Within scalar-relativistic r2SCAN, an isolated system of one neutral vanadium atom and one neutral krypton atom (lowest electronic state found, relative to the separate atoms) (remark: not checked against measurements; r2SCAN's free V atom has a configuration that isn't the lowest in CCSD(T)) is found to have an interatomic potential at 0.9 Å of 195.5 eV, an interatomic potential at 1 Å of 126.3 eV, an interatomic potential at 1.1 Å of 83.62 eV, an interatomic potential at 1.2 Å of 56.35 eV, an interatomic potential at 1.3 Å of 38.17 eV and an interatomic potential at 1.4 Å of 25.99 eV.